Simulation summary

- Mg2Zn4SSe5 (P3m1), +0.8% biaxial strain in the (0001) plane: PBE strain normal to the (0001) plane -0.503 %
- Bi2Te2Se (R-3m), -3% biaxial strain in the (0001) plane: PBE+D3(BJ) strain normal to the (0001) plane 3.351 %
- ordered Ga0.5Al1.5O3 (R3), +1.2% biaxial strain in the (0001) plane: PBE strain normal to the (0001) plane -0.624 %
- RbLaAsCl (R3m), +0.5% biaxial strain in the (0001) plane: PBEsol strain normal to the (0001) plane -0.448 %
- Li2Ni3SbO8 (R-3m), +3% biaxial strain in the (0001) plane: PBEsol strain normal to the (0001) plane -2.091 %
- AuIn (P3m1), -2% biaxial strain in the (0001) plane: PBE strain normal to the (0001) plane 1.902 %
- Mg10ZnPb (P-62m), +0.75% biaxial strain in the (0001) plane: PBEsol strain normal to the (0001) plane -0.657 %
- ordered NbS1.25Se0.75 (P3m1), +2% biaxial strain in the (0001) plane: r2SCAN+D3(BJ) strain normal to the (0001) plane -0.784 %
- ZnSnO3 (R3c), -2.4% biaxial strain in the (0001) plane: PBE strain normal to the (0001) plane 2.275 %
- Li6CdIn5 (P3m1), -2.4% biaxial strain in the (0001) plane: PBEsol strain normal to the (0001) plane 0.477 %
- PdTe2 (P-3m1), +1.2% biaxial strain in the (0001) plane: PBEsol strain normal to the (0001) plane -1.428 %
- ScCu2InO4 (P-3m1), -3% biaxial strain in the (0001) plane: r2SCAN strain normal to the (0001) plane 1.734 %
- SnGeSi12 (R3m), -0.75% biaxial strain in the (0001) plane: PBEsol strain normal to the (0001) plane 0.367 %
- MgCdZn2O4 (R3m), -1.5% biaxial strain in the (0001) plane: PBE strain normal to the (0001) plane 1.105 %
- ZrN (P6_3/mmc), -1.6% biaxial strain in the (0001) plane: PBEsol strain normal to the (0001) plane 0.861 %
- Li6PBi (P-6m2), -0.75% biaxial strain in the (0001) plane: PBE strain normal to the (0001) plane 0.051 %
- WS2 (P6_3/mmc), +1.5% biaxial strain in the (0001) plane: PBE+D3(BJ) strain normal to the (0001) plane -0.474 %
- beta-GaS (P6_3/mmc), -1% biaxial strain in the (0001) plane: PBE+D3(BJ) strain normal to the (0001) plane 0.531 %
- InGa5N6 (P3m1), -1.5% biaxial strain in the (0001) plane: r2SCAN strain normal to the (0001) plane 0.766 %
- Co6Cu (R-3m), -2% biaxial strain in the (0001) plane: PBEsol strain normal to the (0001) plane 1.107 %
- TaNbVN3 (P-6), -4.5% biaxial strain in the (0001) plane: PBE strain normal to the (0001) plane 2.520 %
- GaAl6N7 (R3m), -1.5% biaxial strain in the (0001) plane: PBEsol strain normal to the (0001) plane 0.581 %
- ScGe2SbS5 (P3m1), +2% biaxial strain in the (0001) plane: rev-vdW-DF2 strain normal to the (0001) plane -1.493 %
- Hf2SSe2Te (P3m1), +2.4% biaxial strain in the (0001) plane: PBE+D3(BJ) strain normal to the (0001) plane -1.232 %
- LuRe6Sn6 (P6/mmm), -1.2% biaxial strain in the (0001) plane: PBEsol strain normal to the (0001) plane 0.901 %
- Cu3TeS3Cl (R3m), +1% biaxial strain in the (0001) plane: PBEsol strain normal to the (0001) plane -0.752 %
- Ir4Cd (R-3m), +0.75% biaxial strain in the (0001) plane: r2SCAN strain normal to the (0001) plane -0.489 %
- Zn2GaIn3O8 (R-3m), +2.4% biaxial strain in the (0001) plane: r2SCAN strain normal to the (0001) plane -1.862 %
- ScInGa2O6 (R3), +2.4% biaxial strain in the (0001) plane: PBE strain normal to the (0001) plane -1.982 %
- ordered Hf0.5Zr0.5C (R-3m), +1% biaxial strain in the (0001) plane: PBE strain normal to the (0001) plane -0.534 %
- InGaAl3N5 (R3m), -1% biaxial strain in the (0001) plane: PBE strain normal to the (0001) plane 0.410 %
- ScInO3 (R32), +2% biaxial strain in the (0001) plane: PBEsol strain normal to the (0001) plane -2.022 %